Simulation summary

* inverse Heusler Fe2CoSi in F-43m, cubic, (110) face: DFT (r2SCAN) (remark: on (110), nearest to Fe) dissociation barrier of adsorbed NH3 (r2SCAN) 1.01 eV, kinetic barrier to dissociative adsorption of NH3 gas with the r2SCAN meta-GGA 0.15 eV, TS energy for NH3 bond scission calculated with the r2SCAN meta-GGA 0.152 eV
* Mg3AuCd2 in Cmmm, orthorhombic, (100) face: DFT (r2SCAN) (remark: on (100), N next to Mg, H to Au) dissociation barrier of adsorbed NH3 (r2SCAN) 1.46 eV, kinetic barrier to dissociative adsorption of NH3 gas with the r2SCAN meta-GGA 0.58 eV, r²SCAN co-adsorption energy of adjacent NH3 fragments -0.69 eV, TS energy for NH3 bond scission calculated with the r2SCAN meta-GGA 0.581 eV
* Fe6CoSi in P4/mmm, tetragonal, (100) face: DFT (r2SCAN) (remark: on the Fe3Co side of (100), nearest to Co and Fe) dissociation barrier of adsorbed NH3 (r2SCAN) 1.01 eV, kinetic barrier to dissociative adsorption of NH3 gas with the r2SCAN meta-GGA 0.11 eV, r²SCAN co-adsorption energy of adjacent NH3 fragments -1.45 eV, TS energy for NH3 bond scission calculated with the r2SCAN meta-GGA 0.111 eV
* ordered Ga0.5Al0.5Bi in I-42d, tetragonal, (110) face: DFT (r2SCAN) (remark: on (110), N next to Al, H to Bi) dissociation barrier of adsorbed NH3 (r2SCAN) 1.39 eV, kinetic barrier to dissociative adsorption of NH3 gas with the r2SCAN meta-GGA 0.11 eV, r²SCAN co-adsorption energy of adjacent NH3 fragments -0.32 eV, TS energy for NH3 bond scission calculated with the r2SCAN meta-GGA 0.107 eV
* Eu3Ge5 in P-62m, hexagonal, (10-10) face: DFT (r2SCAN) (remark: on the EuGe side of (10−10), N next to Eu, H to Eu and Ge) dissociation barrier of adsorbed NH3 (r2SCAN) 0.91 eV, TS energy for NH3 bond scission calculated with the r2SCAN meta-GGA -0.093 eV
* Sc5ZrN4 in C2/m, monoclinic, (100) face: DFT (r2SCAN) (remark: on (100), next to Sc) dissociation barrier of adsorbed NH3 (r2SCAN) 0.63 eV, r²SCAN co-adsorption energy of adjacent NH3 fragments -2.53 eV, TS energy for NH3 bond scission calculated with the r2SCAN meta-GGA -0.135 eV
* Y3InO in Pm-3m, (100) surface: DFT (r2SCAN) (remark: on the Y2O side of (100), next to Y) dissociation barrier of adsorbed NH3 (r2SCAN) 0.57 eV, r²SCAN co-adsorption energy of adjacent NH3 fragments -2.94 eV, TS energy for NH3 bond scission calculated with the r2SCAN meta-GGA -0.325 eV
* Ba2AlGe2 in Ibam, (010) surface: DFT (r2SCAN) (remark: on (010), N next to Ba, H to Ba and Ge) dissociation barrier of adsorbed NH3 (r2SCAN) 1.05 eV, kinetic barrier to dissociative adsorption of NH3 gas with the r2SCAN meta-GGA 0.48 eV, TS energy for NH3 bond scission calculated with the r2SCAN meta-GGA 0.476 eV
* Eu2Zn2As3 in C2/m, monoclinic, (10-1) face: DFT (r2SCAN) (remark: on (10−1), N next to Eu, H to As and Eu) dissociation barrier of adsorbed NH3 (r2SCAN) 1.25 eV, kinetic barrier to dissociative adsorption of NH3 gas with the r2SCAN meta-GGA 0.42 eV, TS energy for NH3 bond scission calculated with the r2SCAN meta-GGA 0.42 eV
* Ta4Ni2C in Fd-3m, (111) surface: DFT (r2SCAN) (remark: on the TaNi side of (111), N next to Ta, H to Ni and Ta) dissociation barrier of adsorbed NH3 (r2SCAN) 0.82 eV, r²SCAN co-adsorption energy of adjacent NH3 fragments -2.46 eV, TS energy for NH3 bond scission calculated with the r2SCAN meta-GGA -0.765 eV
* Cu15Si4 in I-43d, cubic, (111) face: DFT (r2SCAN) (remark: on the Cu side of (111), next to Cu) dissociation barrier of adsorbed NH3 (r2SCAN) 1.59 eV, kinetic barrier to dissociative adsorption of NH3 gas with the r2SCAN meta-GGA 0.50 eV, r²SCAN co-adsorption energy of adjacent NH3 fragments -0.63 eV, TS energy for NH3 bond scission calculated with the r2SCAN meta-GGA 0.498 eV
* ScGa in Cmcm, orthorhombic, (010) face: DFT (r2SCAN) (remark: on (010), N next to Sc, H to Ga and Sc) dissociation barrier of adsorbed NH3 (r2SCAN) 0.98 eV, r²SCAN co-adsorption energy of adjacent NH3 fragments -1.23 eV, TS energy for NH3 bond scission calculated with the r2SCAN meta-GGA -0.022 eV